Compound	Functional	Remark	Bond dissociation energy at 0 K [eV]
gas-phase dissociation B(vinyl)Cl2 → BCl2 + C2H3	ωB97M-V//ωB97X-D3(BJ)	not checked against measurements	5.06